Calculated properties

At the r²SCAN+rVV10 level, CdSeSnTe (space group P6₃mc) shows an average volume per atom of 33.0 A^3/atom.
At the r²SCAN level, AsAuCa₂ (space group Fm-3m) shows an average volume per atom of 23.6 A^3/atom.